DFT results

With r2SCAN meta-GGA, we obtain for tetragonal TlLi2I3 (space group P-4m2, no. 115) (under an applied pressure of 4 GPa) an a-axis length of 4.132 angstrom, a lattice constant c of 10.38 angstrom, a density of 5.612 g/cm^3 and a mean nearest-neighbour (NN) spacing of 2.769 angstrom.
Calculations on tetragonal AgPdLu2 (space group P4/mmm, no. 123) (with the lattice vectors of Y2PdAg) with PBEsol+DMFT yield a largest lasting magnetic moment of any d shell in the paramagnetic regime of 0.022 μ_B, a maximum equal-time d-shell moment of 0.763 μ_B and an effective mass enhancement of 1.004.
With MACE-MPA-0 (machine-learned potential), we obtain for Ga2AlB2P5 (space group Cm) a mean atomic volume of 16.8 Å^3/atom.
With r2SCAN meta-GGA, we obtain for rhombohedral TaLi7O6 (space group R3, no. 146) (-2.4% [0001] uniaxial strain) a lowest Γ-point phonon frequency excluding acoustic modes (imaginary reported as negative) of 183.5 cm-1, a mean high-frequency relative permittivity of 3.239, a mean long-wavelength refractive index of 1.800 and an optical birefringence (extraordinary minus ordinary) of 0.020.
With DFT (PBEsol), we obtain for Hf2Ge (space group I4/mcm) (+3% shear strain between [001] and [110]) a lowest Γ-point phonon frequency excluding acoustic modes (imaginary reported as negative) of 93.89 cm-1.
With DFT (PBEsol), we obtain for GaAlAs2 (space group P3m1) a c33 of 150.2 GPa, a c44 of 32.26 GPa, a Voigt-Reuss-Hill Poisson ratio ν_VRH of 0.262, a Vickers hardness (empirical model) of 6.043 GPa, a polycrystalline P-wave velocity of 5.261 km/s and a polycrystalline transverse sound velocity of 2.987 km/s.
Calculations on cubic InFe2Ti (space group Fm-3m, no. 225) with DFT (PBEsol) yield a density of states N(E) averaged over approximately EF ± 0.4 eV of 0.945 states/eV per atom, a near-EF spin polarization of -55.05 % and a highest spin magnetic moment among all atomic sites of 0.655 μ_B.
Calculations on trigonal ZnCo2Ge2 (space group P-3m1, no. 164) (with the lattice vectors of Co2SiGe2) with r2SCAN meta-GGA yield a mean nearest-neighbour (NN) spacing of 2.379 angstrom and a mean distance between the zinc site and the 6 closest atoms of 2.404 angstrom.
Calculations on cubic In2MoNaF6 (space group Fm-3m, no. 225) with GW (G₀W₀@HSE06) yield a calculated energy gap of 3.69 eV.
Calculations on BaSrAuAg (space group F-43m) with MS-PBEl yield a density of states N(E) averaged over approximately EF ± 0.2 eV of 0.738 states/eV per atom and an average Fermi velocity of 5.258 10⁵ m/s.
With DFT (PBEsol), we obtain for orthorhombic PtRb2Se2 (space group Immm, no. 71) (+2.4% isotropic strain within the (100) plane) a mean atomic volume of 29.8 Å^3/atom.
With MACE-MPA-0+D3(BJ) (machine-learned potential), we obtain for HfS (space group I41md) (-2% biaxial strain in the (001) plane) (remark: without LO-TO splitting) a highest Γ-point phonon frequency of 306 cm-1.
With SevenNet-0 (machine-learned potential), we obtain for hexagonal Ag2CdPt (space group P-6m2, no. 187) a G_Hill of 21.02 GPa, a Hill-averaged Young's modulus of 59.25 GPa, a c11 of 169.2 GPa, a c12 of 113.3 GPa, a c13 of 80.27 GPa and a c33 of 124.7 GPa.
Calculations on trigonal Mg2STe (space group P3m1, no. 156) with r2SCAN meta-GGA yield a lowest Γ-point phonon frequency excluding acoustic modes (imaginary reported as negative) of 32.42 cm-1.
Calculations on cubic BiRuZrLi (space group F-43m, no. 216) with DFT (PBEsol) yield a c44 of 70.72 GPa, a Voigt-Reuss-Hill Poisson ratio ν_VRH of 0.309, a polycrystalline P-wave velocity of 4.594 km/s, a polycrystalline transverse sound velocity of 2.417 km/s and a θD from elastic constants of 312.0 K.
With r2SCAN meta-GGA, we obtain for Pb5Sn2S5Se2 (space group R3m) a calculated lowest direct bandgap of 0.294 eV.